First-principles data

* AgNaC2N2 (R-3m, no. 166): DFT-PBEsol direction-averaged optical dielectric constant 3.217, long-wavelength index of refraction (isotropic average) 1.794, birefringence Δn (ne − no) 0.060
* Ba2YZrO6 (C2/m), -2.4% biaxial strain in the (001) plane: MACE-MPA-0 (machine-learned potential) ΔE vs. the undeformed cell 9.526 meV per atom, mean in-plane stress (negative in compression) -3.952 GPa
* PtCoY2B (P4/mmm, no. 123), (110) in-plane biaxial strain of +3%: MS-PBEl mean atomic volume 19 Å3/atom
* In3AlS4Se2 (Cm, no. 8): optB88-vdW ΔHf -0.8 eV atom⁻¹
* GaIn3SeS3 (Pm, no. 6), (001) in-plane biaxial strain of -3%: DFT-HSE06 (remark: without LO-TO splitting) highest optical phonon frequency at Γ 352 cm-1
* Al2NiMo (P4mm, no. 99): PET-OMat-S (machine-learned potential) mean atomic volume 14 Å3/atom
* ZrCd2O4 (Imma, no. 74): DFT-PBEsol static εr 19
* AlGa4P4As (I-4m2, no. 119): DFT-PBEsol conduction-band effective mass 0.37 m_e
* MgZr2ScN (P4/mmm, no. 123), (001) in-plane biaxial strain of +1.6%: DFT-r2SCAN mean atomic volume 19 Å3/atom
* AgCuSb (F-43m): DFT-r2SCAN ΔHf 0.2 eV atom⁻¹
* TlHgF6 (P-1, no. 2): rVV10 (remark: without LO-TO splitting) highest optical phonon frequency at Γ 462 cm-1
* scheelite-type LaAsO4: DFT (LDA) theoretical energy band gap 4.2 eV
* Ni2LaCaSi4 (Amm2, no. 38), (100)-plane biaxial strain: +3%, cell clamped out of plane: DFT-r2SCAN mean NN distance 2.552 Å, shortest Si nearest-neighbour distance 2.315 Å, distance from Si to its farthest first-shell neighbor 2.472 Å
* SnHfSe2Te2 (P-3m1, no. 164), under uniaxial strain of -3.6% in the [0001] direction: HSE06+D3(BJ) minimum optical phonon frequency ω_min at the Γ point (imaginary modes negative) 35.70 cm-1
* W3Te4 (P6_3/m, no. 176): DFT-r2SCAN minimum optical phonon frequency ω_min at the Γ point (imaginary modes negative) 47.37 cm-1
* NbTaSn2O7 (Cm, no. 8), under uniaxial strain of +1% in the [001] direction: DD-RSH-CAM theoretical energy band gap 3.1 eV